| compound | symmetry | theory | shear modulus [GPa] | Young's modulus [GPa] |
|---|---|---|---|---|
| HfNiPd | P4/nmm | r2SCAN | 34 | 95 |